{"formula": "YIr2GeSi", "sg": "P4/nmm", "xc": "DFT-r2SCAN", "product of resistivity and electron mean free path along the least favourable axis [×10⁻¹⁶ Ω m²]": 56.4}
{"formula": "Y2NiPd3Ge4", "sg": "P-4m2", "xc": "DFT-r2SCAN", "product of resistivity and electron mean free path along the least favourable axis [×10⁻¹⁶ Ω m²]": 15.1}